revTPSS gives Li3La3Pd2PtSi3 [No. 44] (remark: doubtful: it includes the strain energy of another functional's geometry) a ΔEf of -0.60 eV per atom.
r²SCAN predicts that Hg3SnSe2Te2 [No. 99] has a ΔEf of -0.17 eV per atom.